Simulation summary

| Compound | System | Theory | Remark | ⁷¹Ga QCC (C_Q) [MHz] |
|---|---|---|---|---|
| low-density a-InGaZnO₄ model with ρ = 4.75 g·cm⁻³ | Ga atom (bonded to 4 O at 1.84 to 1.90 Å), defect-free, quenched sample 5 | r2SCAN with semicore states | such values missed their lab check; a learned potential made the glass | 24.3 |